crystal	space group	system	theory	remark	cell spin magnetic moment [μ_B]	largest local spin magnetic moment μ_spin [μ_B]
Ti2ZrPb3O9	P4mm	Sb_Pb defect (site 1 of 3), 1/6 substitution	DFT (PBEsol)	doubtful	0.160	0.073